Simulation summary

Cu2PdTi2 (space group P4/nmm, #129) by r2SCAN meta-GGA → resistivity times mean free path along worst axis 143 ×10⁻¹⁶ Ω m²